- Pb₂BiTaO₆ (space group P4/mmm), at a pressure of 3 GPa: DFT-r2SCAN DOS within ~0.2 eV of EF 0.176 states/eV per atom
- Pb₂ZrFeO₆ (space group Fm3̄m): revPBE DOS within ~0.2 eV of EF 0.376 states/eV per atom, spin polarization near EF -99.99 %, maximum spin magnetic moment on a single atom 1.642 μB
- Zn₅Sn (space group R32): DFT (LDA) DOS within ~0.2 eV of EF 0.266 states/eV per atom
- ordered Al₀.₅Ga₀.₅ (space group P4/mmm), at a pressure of 8 GPa: DFT-PBEsol (remark: doubtful) DOS within ~0.2 eV of EF 0.354 states/eV per atom